With r²SCAN, we obtain for a (100)-oriented monoclinic Au6RhZr2 surface (space group No. 12) (12.0 Å slab) a N(E) within ~0.2 eV of EF of 0.616 states/eV per atom.
Calculations on triclinic Ga3Zn7 (space group No. 2) with HSE06 yield a N(E) within ~0.2 eV of EF of 0.233 states/eV per atom.